vdW-DF-C09 gives Ni$_{2}$LaGe$_{2}$ in I4/mmm a density of states within about 0.4 eV of the Fermi level of 0.761 states/eV per atom. DFT-r2SCAN predicts that a 2D sheet of MoSSe (bilayer, 180° twist, Se on top of S) (remark: doubtful) has an electron affinity of 5.14 eV. PBE+D3(BJ) gives CdCaCl$_{4}$ in C2/m a mean distance from Ca to its 6 nearest neighbours of 2.734 Å. DFT-PBE predicts that MoHfCN in P3m1 (3/3 SL) has a volume of 11.5 Å³/atom. DFT-PBEsol predicts that Fe2Co2PdPtNi2 in Pmmm (2 + 2 superlattice) has a net magnetic moment of 1.38 μB/atom. PBE+D3(BJ) gives a 2D sheet of ZnSnSe$_{2}$ (two monolayers in the same orientation, selenium above zinc) (remark: doubtful) an ionization energy of 6.13 eV. DFT-HSE06 predicts that a 2D sheet of WS$_{2}$ (bilayer, 180° twist, S on top of W) has an ionization energy of 5.70 eV. LDA (VWN) predicts that a sheet of Sb2SeTe2 has a computed band gap of 0.80 eV. MACE-MPA-0 (machine-learned potential) gives Sn$_{3}$HfSe$_{8}$ in R-3m an elastic constant C44 of 14.31 GPa, a highest zone-centre vibration of the computed cell of 190.4 cm⁻¹, a Poisson's ratio (Hill average) of 0.259, a longitudinal speed of sound in a polycrystal of 2.956 km/s, a transverse speed of sound in a polycrystal of 1.686 km/s and an elastic Debye temperature of 183.5 K. DFT-HSE06 gives Na$_{2}$O in Pn-3m a computed band gap of 1.77 eV. MACE-MPA-0 (machine-learned potential) gives LaGeSn in I-4m2 a formation energy of -0.59 eV/atom. DFT-PBEsol gives TiHfGe$_{2}$ in Amm2 a formation energy of -0.53 eV/atom. DFT-PBEsol gives Ni$_{2}$PtPdGe$_{4}$ in Pm (2/2 SL) (remark: doubtful: it includes the strain energy of another functional's geometry) a formation energy of -0.42 eV/atom. DFT-PBEsol gives a sheet of InSe (two layers, turned 180°, Se over a hollow) an ionization energy of 5.45 eV. DFT-PBEsol gives La$_{2}$CF in R-3m a density of states within about 0.4 eV of the Fermi level of 0.344 states/eV per atom. DFT-HSE06 predicts that a 2D sheet of SnS$_{2}$ (two stacked monolayers, same orientation, sulfur above deeper-lying sulfur) has an electron affinity of 4.97 eV.